Simulation summary

formula, space group, functional, mean distance from the Zn site to its 4 nearest neighbours [Å]
monoclinic Zn2GeSiN4, P21, LDA, 2.014
monoclinic SnZnO2, P21/m, r²SCAN+D3(BJ), 2.036